Simulation summary

Compound	Space group	Case	Theory	Calculated minimum vertical band gap [eV]	observed
HfO2	Pca21	-1% uniaxial strain along [010]	DFT (PBEsol)	4.518	unstrained HfO2 (phase not stated): smallest direct gap 5.9 eV